Formula	Space group	System	Functional	Remark	Formation energy [eV/atom]
monoclinic ordered HfSi₀.₅Ge₀.₅Te₄	Cm	-	PBE+D3(BJ)	-	-0.5
VReSeS3	-	sheet	PET-OMat-S (machine-learned potential)	-	-0.7
InAlO3	R3c	-	GGA-PBE	doubtful: it includes the strain energy of another functional's geometry	-2.2
orthorhombic ordered Ge₀.₅Sn₀.₅O₂	Cmmm	-	SevenNet-l3i5 (machine-learned potential)	-	-1.6
orthorhombic PtPdSi₂	Pmn2₁	-	GGA-PBEsol	-	-0.7
rhombohedral Zr₅Al₂C₃	R3̄m	-	GGA-PBEsol	-	-0.8
Co4AlGa3	Im-3m	-	r²SCAN	-	-0.3
BiSbSeTe₂	-	two-dimensional structure	LDA	doubtful: it includes the strain energy of another functional's geometry	-0.2
tetragonal TaNb₂C₃	I4/mmm	-	PET-OMat-S (machine-learned potential)	-	-0.6
monoclinic ordered Ba₂GeSe₂Te₁.₅S₀.₅	Pm	-	GGA-PBEsol	-	-1.3
orthorhombic Hf₃N₂O₃	Cmcm	-	LDA	doubtful: it includes the strain energy of another functional's geometry	-3.1
trigonal ordered In₀.₅Ga₀.₅Se	P3̄m1	-	PBEsol+D3(BJ)	doubtful: it includes the strain energy of another functional's geometry	-0.5
tetragonal HfVNiSi₂	I4̄m2	-	GGA-PBEsol	-	-0.5
rhombohedral Ge₂WCrTe₆	R3	two-dimensional structure, 1 ML	LDA	doubtful: it includes the strain energy of another functional's geometry	0.2
rhombohedral GeBi₂Te₄	R3̄m	two-dimensional structure, 1 ML	LDA	doubtful: it includes the strain energy of another functional's geometry	-0.1
NaLiCl2	P4/mmm	-	GGA-PBEsol	-	-1.8